Calculated properties

hexagonal RbNaHg4 intermetallic (No. 191) / r2SCAN / permittivity at 633 nm (ε1): 1.1 / permittivity at 633 nm (ε2): 11
tetragonal CaYMgAl intermetallic (No. 99) / r2SCAN / permittivity at 633 nm (ε1): -4.6 / permittivity at 633 nm (ε2): 16
trigonal La2MgS3 (lanthanum magnesium sulfide) (No. 164) / r2SCAN / permittivity at 633 nm (ε1): -3.4 / permittivity at 633 nm (ε2): 4.1
orthorhombic ScZn3 intermetallic (No. 63) / r2SCAN / permittivity at 633 nm (ε1): -4.0 / permittivity at 633 nm (ε2): 22
monoclinic TlV2O6 (thallium vanadium oxide) (No. 12) / r2SCAN / permittivity at 633 nm (ε1): 5.1 / permittivity at 633 nm (ε2): 0.73
monoclinic Y4CPS2 (No. 10) / r2SCAN / permittivity at 633 nm (ε1): 7.7 / permittivity at 633 nm (ε2): 4.4
rhombohedral Ta2W4Mo intermetallic (No. 166) / r2SCAN / permittivity at 633 nm (ε1): -1.0 / permittivity at 633 nm (ε2): 26
LiYCuIn (F-43m) / r2SCAN / permittivity at 633 nm (ε1): 6.4 / permittivity at 633 nm (ε2): 15
hexagonal YPd3 intermetallic (No. 194) / r2SCAN / permittivity at 633 nm (ε1): 9.4 / permittivity at 633 nm (ε2): 15
hexagonal Sc3PdAuIn3 intermetallic (No. 174) / r2SCAN / permittivity at 633 nm (ε1): -4.0 / permittivity at 633 nm (ε2): 18
hexagonal Sc3C2Sb (No. 194) / r2SCAN / permittivity at 633 nm (ε1): 6.7 / permittivity at 633 nm (ε2): 14
Pd13Tl9 (P-3m1) / r2SCAN / permittivity at 633 nm (ε1): -8.1 / permittivity at 633 nm (ε2): 17
orthorhombic CaLaRh2In4 intermetallic (No. 38) / r2SCAN / permittivity at 633 nm (ε1): 1.1 / permittivity at 633 nm (ε2): 16
orthorhombic Ti4AgN2 (titanium silver nitride) (No. 63) / r2SCAN / permittivity at 633 nm (ε1): -0.34 / permittivity at 633 nm (ε2): 19
rhombohedral FrRu2O8 (francium ruthenium oxide) (No. 166) / r2SCAN / permittivity at 633 nm (ε1): 5.0 / permittivity at 633 nm (ε2): 0.01
orthorhombic Y6PtCu5 intermetallic (No. 65) / r2SCAN / permittivity at 633 nm (ε1): -3.2 / permittivity at 633 nm (ε2): 5.8
tetragonal SrAg2GaS4 (strontium silver gallium sulfide) (No. 121) / r2SCAN / permittivity at 633 nm (ε1): 5.1 / permittivity at 633 nm (ε2): 2.3
orthorhombic LaAuZn2 intermetallic (No. 38) / r2SCAN / permittivity at 633 nm (ε1): -8.0 / permittivity at 633 nm (ε2): 22
SrMgAu (P4/nmm) / r2SCAN / permittivity at 633 nm (ε1): -12 / permittivity at 633 nm (ε2): 14
orthorhombic Cu4Au2Ga intermetallic (No. 65) / r2SCAN / permittivity at 633 nm (ε1): -14 / permittivity at 633 nm (ε2): 13
tetragonal EuOs2P2 (europium osmium phosphide) (No. 139) / r2SCAN / permittivity at 633 nm (ε1): 3.9 / permittivity at 633 nm (ε2): 10
tetragonal Mg12CuIn3 intermetallic (No. 123) / r2SCAN / permittivity at 633 nm (ε1): -28 / permittivity at 633 nm (ε2): 13
CaY3Pd12 (P4/mmm) / r2SCAN / permittivity at 633 nm (ε1): 11 / permittivity at 633 nm (ε2): 13
monoclinic Sc4SeS4 (No. 12) / r2SCAN / permittivity at 633 nm (ε1): 2.1 / permittivity at 633 nm (ε2): 1.8
tetragonal HfTiAl2 intermetallic (No. 123) / r2SCAN / permittivity at 633 nm (ε1): -0.36 / permittivity at 633 nm (ε2): 17
SrAu4Zn2 (I4/mmm) / r2SCAN / permittivity at 633 nm (ε1): -13 / permittivity at 633 nm (ε2): 28
orthorhombic La3ZnN (lanthanum zinc nitride) (No. 62) / r²SCAN+rVV10 / permittivity at 633 nm (ε1): -2.4 / permittivity at 633 nm (ε2): 20
tetragonal TiRh5Si (titanium rhodium silicide) (No. 123) / r2SCAN / permittivity at 633 nm (ε1): 6.8 / permittivity at 633 nm (ε2): 24
hexagonal molybdenum digermanide (MoGe2) (No. 180) / r2SCAN / permittivity at 633 nm (ε1): 18 / permittivity at 633 nm (ε2): 28
Sc2CoNi3 (R-3m) / r2SCAN / permittivity at 633 nm (ε1): -9.3 / permittivity at 633 nm (ε2): 25
La2W2N5 (P4/mmm) / r2SCAN / permittivity at 633 nm (ε1): 5.7 / permittivity at 633 nm (ε2): 9.6
Hf2Pt9Bi (P4/mmm) / r2SCAN / permittivity at 633 nm (ε1): 16 / permittivity at 633 nm (ε2): 34